Computed values

monoclinic GeSi13 (Cm, monoclinic), As_{Si} defect (site 7 of 7), 1 in 65 / hybrid DFT (HSE06) / substitution energy: 0.57 eV
hexagonal Zn2Pd3Hf3 (P6_3/mcm, hexagonal), In_{Zn} defect, 1 in 8 / r2SCAN+rVV10 / substitution energy: -0.11 eV
tetragonal AlZn2Rh4Ti (P4/mmm, tetragonal), Hf_{Ti} defect, 1 in 4 / hybrid DFT (HSE06) / substitution energy: -0.14 eV
stannite HgCu2GeS4, Pd_{Cu} defect, 1 in 8 / r2SCAN+rVV10 / substitution energy: 1.09 eV
hexagonal GaCuAg (P-6m2, hexagonal), Zn_{Ga} defect, 1 in 12 / DFT (r2SCAN) (remark: doubtful) / substitution energy: -0.30 eV
rhombohedral GaPtRh2Sc4 (R-3m, rhombohedral), Sn_{Ga} defect, 1 in 4 / DFT (PBEsol) / substitution energy: 0.24 eV
monoclinic TaSe3 (P2_1/m, monoclinic), Cu_{Ta} defect (site 2 of 2), 1 in 8 / DFT (r2SCAN) (remark: doubtful: it includes the strain energy of another functional's geometry) / substitution energy: 3.64 eV
La2Rh4GaSn3 (C222), Pb substituting for Sn (4-fold site), 1 in 9 / optB88-vdW (remark: doubtful: it includes the strain energy of another functional's geometry) / substitution energy: 0.83 eV
tetragonal AlGaCu2Te4 (I-4, tetragonal), Ge_{Al} defect, 1 in 4 / PET-OMat-S (machine-learned potential) / substitution energy: 1.36 eV
orthorhombic HMnNiO3 (Cmc2_1, orthorhombic), Ag_{Mn} defect, 1 in 4 / r2SCAN+rVV10 / substitution energy: 5.18 eV
BaPd3Ge (Imma), Ag substituting for Pd (site 2 of 2), 1 in 18 / DFT (r2SCAN) / substitution energy: 0.79 eV
rhombohedral Ta2Ba3O8 (R-3m, rhombohedral), W_{Ta} defect, 1 in 4 / DFT (r2SCAN) / substitution energy: 3.90 eV